Computed values

Crystal; Space group; Theory; ΔEf [eV/atom]
ThCoGa₃; I4mm; DFT-LDA; -0.55
delafossite AgRhO₂; -; r²SCAN+rVV10; -0.74
iron mononitride (FeN); F4̄3m; r2SCAN meta-GGA; -0.15
Ba₂PbZrO₆; Fm3̄m; r2SCAN meta-GGA; -2.76